Calculated properties

* Mg$_2$Zn$_2$S$_3$Se (space group P3m1): DFT-LDA conduction-band effective mass 0.18 mₑ
* BiSbS$_3$ (space group Cc): GGA-PBE conduction-band effective mass 0.58 mₑ
* α-silicon nitride (space group P31c), ε_[11-20] = -1.5%, uniaxial: GGA-PBEsol conduction-band effective mass 0.69 mₑ; vs experiment: Si3N4 (amorphous): electron mass = 0.5 m_e (film, approximate value)
* zirconium(IV) chloride (space group P2/c): PBE+D2 (remark: doubtful) conduction-band effective mass 3.22 mₑ
* GeSi$_3$O$_8$ (space group Pmmm), P = 15 GPa: GLLB-SC conduction-band effective mass 0.52 mₑ
* zirconium germanate (space group I-4m2): revPBE conduction-band effective mass 0.63 mₑ
* Pb$_2$HfSnO$_6$ (space group P4/mmm): WC conduction-band effective mass 0.28 mₑ
* 3C-SiC (space group F-43m), +1.5% biaxial strain in the (001) plane: GGA-PBEsol conduction-band effective mass 0.29 mₑ; vs experiment: unstrained SiC (zincblende, F-43m): electron mass = 0.31 m_e
* theta-aluminum oxide, +4.5% shear, axes [010] and [100]: DFT-LDA conduction-band effective mass 0.39 mₑ
* Na2CaH2Cl2 (space group P4/mmm): PBE+D3(BJ) conduction-band effective mass 0.62 mₑ
* silicon dioxide (space group P6$_4$22): GGA-PBEsol conduction-band effective mass 0.53 mₑ; vs experiment: SiO2 (amorphous): electron mass = 0.5 m_e (film, tunnelling effective mass, thermally grown thin oxide, Fowler-Nordheim tunnelling)
* Ga$_2$SeS, freestanding sheet: DFT-LDA conduction-band effective mass 0.45 mₑ
* Li2TaNbO6 (space group R3), +1% biaxial strain in the (0001) plane: GGA-PBEsol (remark: doubtful) conduction-band effective mass 1.36 mₑ
* CuGa$_2$Al$_3$O$_8$ (space group P1): r²SCAN conduction-band effective mass 0.53 mₑ
* Ag$_2$ScAlO$_4$ (space group P-3m1): r²SCAN conduction-band effective mass 0.51 mₑ
* TiSi3C4 (space group P3m1): rev-vdW-DF2 conduction-band effective mass 0.99 mₑ
* spinel MgGa2O4 (space group Fd-3m), -3% biaxial strain in the (001) plane: DFT-LDA conduction-band effective mass 0.30 mₑ
* paraelectric antimony sulfide iodide, +2.4% axial strain along [010] at fixed cross-section: r2SCAN+D3(BJ) (remark: doubtful: the result may have an error that comes from the set-up or the analysis) conduction-band effective mass 0.38 mₑ
* YPbPI2 (space group P-6m2): r2SCAN+rVV10 conduction-band effective mass 1.09 mₑ
* SnGeS$_2$ (space group Pmn2$_1$): DFT-LDA (remark: doubtful: the k-points may have missed a band edge, or a crossing of bands) conduction-band effective mass 0.24 mₑ
* AuScO2 (space group R-3m): GGA-PBEsol (remark: doubtful) conduction-band effective mass 0.36 mₑ
* CdZnS$_2$ (space group P3m1), (0001) plane strained biaxially by -0.5%: GGA-PBEsol conduction-band effective mass 0.14 mₑ
* bismuth monobromide (space group C2/m): DFT-LDA (remark: doubtful: the gap is so narrow that the bands may be inverted) conduction-band effective mass 0.12 mₑ
* BYNO (space group Fm-3m), (111) plane strained biaxially by +1%: LAK (remark: doubtful: the result may have an error that comes from the set-up or the analysis) conduction-band effective mass 0.79 mₑ